Computed values

## Ni5GeAs2 [Immm], (001) surface, 16.8 Å thick
r2SCAN+rVV10 results
surface energy: 1.39 J/m²

## MgPb4S2Se3 [R3m], (11-20) surface, 4.2 Å thick
PET-OMat-S (machine-learned potential) results
remark: doubtful: the cells may differ in a second way, such as a distortion that only some of them made, so their differences needn't come from the stated change
surface energy: 0.16 J/m²

## CaYAuSn [F-43m], (110) surface, 5.2 Å thick
PET-MAD-S 1.6 (machine-learned potential) results
surface energy: 0.75 J/m²

## Sc3CoIn3Ge2 [P-62m], (10-10) surface, 12.1 Å thick
SevenNet-0 (machine-learned potential) results
surface energy: 0.75 J/m²

## LaCN2F [Cmcm], (100) surface, 3.8 Å thick
optPBE-vdW results
remark: doubtful: it includes the strain energy of another functional's geometry
surface energy: 0.55 J/m²

## Ti5AlPb2 [I4/mcm], (100) surface, 10.6 Å thick
r2SCAN+SOC results
remark: doubtful: it includes the strain energy of another functional's geometry
surface energy: 1.53 J/m²

## NiPtBi2 [P-3m1], (11-20) surface, 10.7 Å thick
optB86b-vdW results
remark: doubtful: it includes the strain energy of another functional's geometry
surface energy: 0.95 J/m²

## Ba3SiCl2 [Immm], (100) surface, 11.7 Å thick
PBEsol results
surface energy: 0.56 J/m²

## Ag2CuAl2 [R3m], (11-20) surface, 8.6 Å film
r2SCAN results
surface energy: 1.10 J/m²

## TiRhCu2 [I4/mmm], (100) surface, 7.1 Å thick
WC results
surface energy: 2.51 J/m²

## CuSnSbSe3 [P21/m], (100) surface, 8.1 Å film
HISS results
remark: doubtful: it includes the strain energy of another functional's geometry
surface energy: 0.15 J/m²

## La2Ir2Ni [Immm], (100) surface, 6.4 Å thick
PBEsol results
surface energy: 1.45 J/m²

## CoNi2Se4 [C2/m], (010) surface, 9.0 Å thick
PBEsol results
surface energy: 0.63 J/m²

## KGdS2 [R-3m], (11-20) surface, 6.1 Å film
HISS results
remark: doubtful: it includes the strain energy of another functional's geometry
surface energy: 0.85 J/m²

## Ca2Zn3Al [P6_3/mmc], (10-10) surface, 14.5 Å thick
PBEsol results
surface energy: 0.86 J/m²

## Fe4Co3Pd [I4/mmm], (100) surface, 7.7 Å thick
HISS results
remark: doubtful: it includes the strain energy of another functional's geometry
surface energy: 1.95 J/m²

## W2RuNi2Si4 [P3m1], (11-20) surface, 3.9 Å thick
r2SCAN results
surface energy: 1.90 J/m²

## Cd4HgS5 [Imm2], (010) surface, 10.3 Å film
r2SCAN results
surface energy: 0.46 J/m²

## Ta3Al [Cmcm], (001) surface, 9.3 Å thick
PBEsol results
surface energy: 2.44 J/m²

## Y5SiSe5 [C2/m], (100) surface, 12.1 Å thick
r2SCAN results
surface energy: 1.26 J/m²

## LaTaN2O [Pbcm], (010) surface, 11.2 Å film
r2SCAN results
surface energy: 1.43 J/m²

## LaAu4AgGa2 [R-3m], (11-20) surface, 4.4 Å film
HSE06 results
remark: doubtful: it includes the strain energy of another functional's geometry
surface energy: 0.80 J/m²

## LaCrS3 [Pnma], (001) surface, 13.0 Å film
optB88-vdW results
remark: doubtful: it includes the strain energy of another functional's geometry
surface energy: 1.07 J/m²

## MgLa2Cu2 [P4/mbm], (101) surface, 5.2 Å thick
vdW-DF-C09 results
remark: doubtful: it includes the strain energy of another functional's geometry
surface energy: 1.39 J/m²